DFT results

Al on Ta's site in amorphous Ta4N, mean over sites by DFT-r2SCAN (remark: not checked against measurements; a learned potential made the glass) => ΔE_sub, reference: bulk Al, bulk Ta 0.12 eV
Ir(111) with one Ir atom 4.4 Å below the surface replaced by Co by rev-vdW-DF2 (remark: this method missed its lab check on pure metals) => substitution energy E_sub (Co from FM bulk Co, Ir to bulk Ir) 0.19 eV
Si-terminated NbSi2(10-12) slab with one C atom substituted for Si in its uppermost atomic plane, off-site relaxation of C by rev-vdW-DF2 (remark: this method missed its lab check on pure metals) => ΔEf(C_Si) vs. CH4(g) − 2 H2(g) and solid Si 3.03 eV, energy of the impurity at this site relative to the same kind of site 4.1 Å deep (negative means more stable here) -1.14 eV
Al in place of one Si atom in the top plane of the Ru/Si-terminated CsCl-type RuSi(110) surface by r²SCAN+rVV10 on rescaled rev-vdW-DF2 geometries (remark: the same calculation in rev-vdW-DF2 missed its lab check on pure metals) => formation energy of substitutional Al on the Si site (referenced to the elemental solids) -0.34 eV, energy of the impurity at this site relative to the same kind of site 4.2 Å deep (negative means more stable here) 0.25 eV
Mo in place of one Ru atom 2.3 Å below the stepped Ru(10-15) surface by RPBE on rescaled rev-vdW-DF2 geometries (remark: the same calculation in rev-vdW-DF2 missed its lab check on pure metals) => formation energy of substitutional Mo on the Ru site (referenced to the elemental solids) -0.58 eV, energy of the impurity at this site relative to the same kind of site 3.9 Å deep (negative means more stable here) -0.23 eV
single Si_Mo defect on a site 4.0 Å under the stepped (321) surface of Mo by RPBE on rescaled rev-vdW-DF2 geometries (remark: the same calculation in rev-vdW-DF2 missed its lab check on pure metals) => formation energy of substitutional Si on the Mo site (referenced to the elemental solids) -0.35 eV
substitutional Ta at the W site 1.2 Å below the Si-terminated (112) surface of tetragonal WSi2 by RPBE on rescaled rev-vdW-DF2 geometries (remark: the same calculation in rev-vdW-DF2 missed its lab check on pure metals) => formation energy of substitutional Ta on the W site (referenced to the elemental solids) -0.25 eV, energy of the impurity at this site relative to the same kind of site 5.1 Å deep (negative means more stable here) -0.19 eV
one N atom replacing one Al atom 4.7 Å under the Al-terminated (001) face of theta-phase CuAl2, off-site relaxation of N by RPBE on rescaled rev-vdW-DF2 geometries (remark: the same calculation in rev-vdW-DF2 missed its lab check on pure metals; metastable, as a structure with a displaced host atom lies lower) => substitution energy E_sub with NH3 gas minus 3/2 H2 as the N reservoir and solid Al as the Al reservoir 1.37 eV
Al substituting for one Zr atom at a depth of 1.1 Å in Si-terminated ZrSi2(021), axes c < a < b by BEEF-vdW on rescaled rev-vdW-DF2 geometries (remark: the same calculation in rev-vdW-DF2 missed its lab check on pure metals) => formation energy of substitutional Al on the Zr site (referenced to the elemental solids) 2.68 eV
Cl substituting for one Ti atom 4.2 Å beneath the Si-terminated (021) surface of C49-TiSi2, axes a < c < b, Cl relaxes off the site by RPBE on rescaled rev-vdW-DF2 geometries (remark: the same calculation in rev-vdW-DF2 missed its lab check on pure metals; the real surface would probably be partly covered by its own adatoms) => substitutional formation energy E_f (μ_Cl from gaseous HCl minus 1/2 H2, μ_Ti from bulk solid Ti) 6.61 eV
Sb_Ni substitutional defect in the first atomic layer of the Ni-terminated δ-Ni2Si(100) surface, shortest axis b, longest axis c by BEEF-vdW on rescaled rev-vdW-DF2 geometries (remark: the same calculation in rev-vdW-DF2 missed its lab check on pure metals; the clean slab may be magnetic) => E_f(Sb_Ni) vs. SbH3(g) − 3/2 H2(g) and FM solid Ni -1.76 eV
Sb substituting for one Al atom at a depth of 2.1 Å in Al/Ni-terminated NiAl(110) by BEEF-vdW on rescaled rev-vdW-DF2 geometries (remark: the same calculation in rev-vdW-DF2 missed its lab check on pure metals) => substitution energy E_sub with SbH3 gas minus 3/2 H2 as the Sb reservoir and solid Al as the Al reservoir 0.56 eV, energy of the impurity at this site relative to the same kind of site 4.2 Å deep (negative means more stable here) -0.21 eV
substitutional Cu on one Al site 4.0 Å below the Al-terminated Al3Ta(110) surface by r²SCAN+rVV10 on rescaled rev-vdW-DF2 geometries (remark: the same calculation in rev-vdW-DF2 missed its lab check on pure metals) => formation energy of substitutional Cu on the Al site (referenced to the elemental solids) 0.78 eV
Ti in place of one Al atom 2.1 Å below the Al/Co-terminated CoAl(110) surface by BEEF-vdW on rescaled rev-vdW-DF2 geometries (remark: the same calculation in rev-vdW-DF2 missed its lab check on pure metals) => formation energy of substitutional Ti on the Al site (referenced to the elemental solids) -0.17 eV, energy of the impurity at this site relative to the same kind of site 4.1 Å deep (negative means more stable here) -0.20 eV
substitutional Br at a lattice site 1.9 Å below the ferromagnetic Co(0001) surface by rev-vdW-DF2 (remark: this method missed its lab check on pure metals) => substitutional defect formation energy E_f (Br source: gaseous HBr − ½ H2, Co sink: ferromagnetic solid Co) 3.33 eV, energy of the impurity at this site relative to the same kind of site 4.0 Å deep (negative means more stable here) 0.24 eV
Si-terminated PtSi(011) slab with one Ru atom substituted for Si in its uppermost atomic plane, c > a > b cell setting, Ru does not stay on the site when relaxed by r²SCAN+rVV10 on rescaled rev-vdW-DF2 geometries (remark: the same calculation in rev-vdW-DF2 missed its lab check on pure metals) => formation energy of substitutional Ru on the Si site (referenced to the elemental solids) 2.33 eV, energy of the impurity at this site relative to the same kind of site 5.1 Å deep (negative means more stable here) -0.31 eV
substitutional K on the Ta site in amorphous Ta2N, arithmetic mean over sites by RPBE on r²SCAN geometries (remark: not checked against measurements; a learned potential made the glass) => ΔE_sub, reference: bulk K, bulk Ta 4.09 eV
W in place of one Al atom in the top plane of the Al-terminated RuAl(100) surface by BEEF-vdW on rescaled rev-vdW-DF2 geometries (remark: the same calculation in rev-vdW-DF2 missed its lab check on pure metals) => formation energy of substitutional W on the Al site (referenced to the elemental solids) 2.40 eV, energy of the impurity at this site relative to the same kind of site 5.8 Å deep (negative means more stable here) 2.02 eV
Ti(0001) with one Ti atom 2.2 Å below the surface replaced by Si by r²SCAN+rVV10 on rescaled rev-vdW-DF2 geometries (remark: the same calculation in rev-vdW-DF2 missed its lab check on pure metals; magnetic, but relaxed without spin) => formation energy of substitutional Si on the Ti site (referenced to the elemental solids) -1.62 eV, energy of the impurity at this site relative to the same kind of site 4.5 Å deep (negative means more stable here) 0.17 eV
substitutional Ni atom in the top layer of Pd(111) by rev-vdW-DF2 (remark: this method missed its lab check on pure metals; magnetic, but relaxed without spin) => substitution energy E_sub (Ni from FM bulk Ni, Pd to bulk Pd) 0.34 eV
substitutional Al atom in the topmost atomic layer of the stepped Rh(211) surface by RPBE on rescaled rev-vdW-DF2 geometries (remark: the same calculation in rev-vdW-DF2 missed its lab check on pure metals) => formation energy of substitutional Al on the Rh site (referenced to the elemental solids) -2.06 eV, energy of the impurity at this site relative to the same kind of site 4.5 Å deep (negative means more stable here) -0.38 eV
Pt(111) with one Pt atom 4.6 Å below the surface replaced by Ge by rev-vdW-DF2 (remark: this method missed its lab check on pure metals) => formation energy of substitutional Ge on the Pt site (referenced to the elemental solids) -0.81 eV
Sn in place of one Nb atom 4.6 Å below the Nb(110) surface by rev-vdW-DF2 (remark: this method missed its lab check on pure metals) => energy change on replacing one niobium atom with tin (source: solid α-tin, sink: solid niobium) -0.69 eV
I in place of one Al atom in the top plane of the Al-terminated Al3Ti(110) surface, I relaxes off the site by r²SCAN+rVV10 on rescaled rev-vdW-DF2 geometries (remark: the same calculation in rev-vdW-DF2 missed its lab check on pure metals) => substitutional formation energy E_f (μ_I from gaseous HI minus 1/2 H2, μ_Al from bulk solid Al) -0.56 eV, energy of the impurity at this site relative to the same kind of site 5.4 Å deep (negative means more stable here) -2.64 eV